Calculated properties

[ωB97M-V//PBE0-D3(BJ)] gas-phase reaction RuCl2(CO)3 → RuCl(CO)3 + Cl (remark: not checked against measurements): reaction enthalpy at 298 K = 281.4 kJ/mol